Simulation summary

When KLaCs2I6 (R3) is calculated with PBEsol, the ΔH_f is -1.71 eV/atom.

When GeC (germanium carbide) (R3m) is calculated with GFN1-xTB (tight binding), the average volume per atom is 12.4 Å³ per atom.

When calcium lead selenide (CaPb3Se4) (Cmmm) is calculated with WC, the theoretical direct gap E_g,dir is 0.571 eV.

We ran PET-MAD-S 1.6 (machine-learned potential) on Hf2SiGe (Pmn21) and found that its Hill shear modulus is 74.37 GPa, its E_VRH is 188.7 GPa, its frequency of the highest optical mode at Γ in the computed cell is 342.8 cm^-1, its ΔE_mix vs. Pnma HfGe and Pnma HfSi is 12.71 meV/atom, its Hill-averaged Poisson ratio is 0.269 and its longitudinal wave velocity of the polycrystalline aggregate is 4.650 km s⁻¹.